Simulation summary

[DFT-r2SCAN] InAuTi2 (P4/mmm, #123): volume-specific absorption cross-section σ_abs/V of a small sphere in H₂O (400–700 nm) = 18 μm²/μm³, volume-specific absorption cross-section σ_abs/V of a small sphere in H₂O (700–1350 nm) = 7.1 μm²/μm³
[DFT-r2SCAN] TiHfCSe (P-3m1, #164): formation energy from the elements = -1.25 eV per atom
[DFT-r2SCAN] Pt4PdB (C2/c, #15): plasma frequency ω_p = 4.68 eV, r.m.s. Fermi speed = 4.21 ×10⁵ m/s, resistivity–mean free path product (ρλ) = 10.5 ×10⁻¹⁶ Ω m², minimum plasma frequency = 4.27 eV, maximum plasma frequency = 4.97 eV, figure of merit ρλ along the optimal transport axis = 9.43 ×10⁻¹⁶ Ω m²
[DFT-r2SCAN] Mo2W3V (Cmmm, #65): plasma frequency ω_p = 6.50 eV, r.m.s. Fermi speed = 7.52 ×10⁵ m/s, resistivity–mean free path product (ρλ) = 9.33 ×10⁻¹⁶ Ω m², minimum plasma frequency = 6.40 eV, maximum plasma frequency = 6.59 eV, figure of merit ρλ along the optimal transport axis = 8.96 ×10⁻¹⁶ Ω m²
[DFT-r2SCAN] SnTi2Y (Cmcm, #63): density of states at the Fermi level = 0.47 per eV per atom
[DFT-r2SCAN] Np2Tc3Si4 (P21/c) (remark: metallic, and in good metals electrons carry most of the heat): ratio of bulk modulus to shear modulus = 1.81, speed of longitudinal sound waves = 5.15 km/s, transverse acoustic velocity = 2.91 km/s, Debye velocity = 3.23 km/s, Debye temperature (Θ_D) = 376 K, amorphous limit of the lattice thermal conductivity = 0.93 W/(m·K)
[DFT-r2SCAN] SrAgPdF6 (P-31c): mass density = 5.13 g/cm^3
[DFT-HSE06] AuTbSrTe3 (Cmcm, #63) (remark: 4f levels left out): computed minimum direct energy gap = 1.40 eV, computed energy gap including spin-orbit interaction = 1.00 eV, computed spin-orbit-corrected direct band-gap energy = 1.21 eV
[DFT-r2SCAN] Sc3Zr3MnAs2 (P-62m): mean atomic volume = 19.8 Å3/atom
[DFT-r2SCAN] RuIn3Rb3O8 (R-3m, #166): energy above the convex hull = 25 meV atom⁻¹, cohesive energy = 4.20 eV per atom, mass density = 5.76 g/cm^3
[r2SCAN+rVV10] C14H16N4S2Si (P-1, #2): avg. Bader vol. (N) = 12.2 Å³, avg. Bader vol. (H) = 6.8 Å³, avg. Bader vol. (Si) = 4.2 Å³, avg. Bader vol. (C) = 10.5 Å³, avg. Bader vol. (S) = 32.2 Å³
[DFT-HSE06] IrBi2SrO6 (P21/c, #14): computed E_g = 1.36 eV